{"formula": "RbBa7Sc4Nb4O24(310) surface", "sg": "P-43m, no. 215", "xc": "r²SCAN", "γ_surf [J m⁻²]": 1.24}